Calculated properties

Ru(EtCp)2 adsorbed on Ru(0001) precovered with 7.5 NH per nm², 1.59 nm² cell / optB88-vdW//rev-vdW-DF2 (remark: the same calculation in rev-vdW-DF2 missed its lab check on clean surfaces; it binds differently on the clean surface) / ΔΔE_ads vs. clean surface (positive = weaker binding) 0.12 eV
Cu(acac)2 adsorbed on Al-terminated θ-CuAl2(001) precovered with 10.9 O per nm², 1.83 nm² cell, acac: acetylacetonate / rev-vdW-DF2 (remark: this method missed its lab check on clean surfaces; the surface itself rearranges; the layer rearranges into a lower form than its reference; an adsorbed state may be short-lived; it may split as it lands; a bond is so stretched that an adsorbate may be little more than its pieces; it binds differently on the clean surface) / ΔΔE_ads vs. clean surface (positive = weaker binding) 0.30 eV
SiH2Cl adsorbed on Si-terminated tetragonal MoSi2(112) precovered with 14.5 F per nm², 1.24 nm² cell / rev-vdW-DF2 (remark: this method missed its lab check on clean surfaces; the surface itself rearranges; the layer rearranges into a higher form than its reference, and a lower one may exist; an adsorbed state may be short-lived; the layer has a lower arrangement that the search missed; may include a further rebuilding of the surface) / ΔΔE_ads vs. clean surface (positive = weaker binding) 0.82 eV
Ti(CH3)2Cp2 adsorbed on Si-terminated C54-TiSi2(111) precovered with 17.6 Ti per nm², 1.82 nm² cell / r2SCAN+rVV10//rev-vdW-DF2 (remark: the same calculation in rev-vdW-DF2 missed its lab check on clean surfaces; the program warned about an electronic state; it may split as it lands; it binds differently on the clean surface) / ΔΔE_ads vs. clean surface (positive = weaker binding) -2.35 eV
RhCl(PF3)2 adsorbed on Rh(111) precovered with 5.1 C2H5 per nm², 1.57 nm² cell / r2SCAN+rVV10//rev-vdW-DF2 (remark: the same calculation in rev-vdW-DF2 missed its lab check on clean surfaces; it may split as it lands; the slab's lower magnetic state isn't used) / ΔΔE_ads vs. clean surface (positive = weaker binding) 1.63 eV
SiHCl2 adsorbed on Ni/Si-terminated NiSi(111) precovered with 1.9 acac per nm², 1.54 nm² cell, acac: acetylacetonate / optB88-vdW//rev-vdW-DF2 (remark: the same calculation in rev-vdW-DF2 missed its lab check on clean surfaces; the clean surface's cell may differ in width) / ΔΔE_ads vs. clean surface (positive = weaker binding) 0.09 eV
MeCp adsorbed on Ir(111) precovered with 5.6 CO per nm², 1.61 nm² cell / optB88-vdW//rev-vdW-DF2 (remark: the same calculation in rev-vdW-DF2 missed its lab check on clean surfaces; the clean surface's cell may differ in width) / ΔΔE_ads vs. clean surface (positive = weaker binding) 0.29 eV
MoOI2 adsorbed on Mo(110) already carrying 14.3 Si adatoms per square nanometre, 1.12 nm² cell / RPBE//rev-vdW-DF2 (remark: the same calculation in rev-vdW-DF2 missed its lab check on clean surfaces; the surface itself rearranges; an adsorbed state may be short-lived) / ΔΔE_ads vs. clean surface (positive = weaker binding) 2.42 eV
Ni(iPr-amd)2 adsorbed on Al/Ni-terminated NiAl(110) precovered with 21.9 Ni per nm², 1.64 nm² cell, iPr-amd: N,N'-diisopropylacetamidinate / optB88-vdW//rev-vdW-DF2 (remark: the same calculation in rev-vdW-DF2 missed its lab check on clean surfaces; it binds differently on the clean surface) / ΔΔE_ads vs. clean surface (positive = weaker binding) -1.57 eV
SiHI2 adsorbed on Si-terminated CoSi2(111) precovered with 4.0 (Cp) per nm², 1.49 nm² cell / optB88-vdW//rev-vdW-DF2 (remark: the same calculation in rev-vdW-DF2 missed its lab check on clean surfaces; the layer rearranges into a higher form than its reference, and a lower one may exist; an adsorbed state may be short-lived; the clean surface's cell may differ in width) / ΔΔE_ads vs. clean surface (positive = weaker binding) 1.47 eV